Simulation summary

Compound & Case & Method & Result \\
\hline
the reaction CNH* → CN* + H* on Si-terminated HfSi(210) (axes b < c < a) & - & rev-vdW-DF2 & N-H distance in the transition state (breaking bond) 1.36 Å; magnitude of the transition state's imaginary frequency (rigid slab) 1200 cm-1; net Bader charge on the adsorbate in the transition state -1.05 e; zero-point correction to the forward barrier -0.19 eV \\
reaction Hf(N(CH3)2)3(NH)* → Hf(HN(CH3)2)(N(CH3)2)2N* on Hf/N-terminated HfN(100) & - & rev-vdW-DF2 & N-H distance in the transition state (breaking bond) 1.37 Å; N-H distance in the transition state (forming bond) 1.33 Å; magnitude of the transition state's imaginary frequency (rigid slab) 1466 cm-1; net Bader charge on the adsorbate in the transition state -1.00 e; zero-point correction to the forward barrier -0.03 eV \\
CNH* → CN* + H* step on Al-terminated D0₂₃-ZrAl₃(110) & - & rev-vdW-DF2 & N-H distance in the transition state (breaking bond) 1.65 Å; magnitude of the transition state's imaginary frequency (rigid slab) 965 cm-1; net Bader charge on the adsorbate in the transition state -2.49 e; zero-point correction to the forward barrier -0.21 eV \\
NH₃* → NH₂* + H* on Rh(111) already carrying 3.0 × 10¹⁴ PF₃/cm² & surface cell area 1.01 nm² & rev-vdW-DF2 & N-H distance in the transition state (breaking bond) 1.44 Å; magnitude of the transition state's imaginary frequency (rigid slab) 1141 cm-1; net Bader charge on the adsorbate in the transition state 0.02 e; zero-point correction to the forward barrier -0.18 eV \\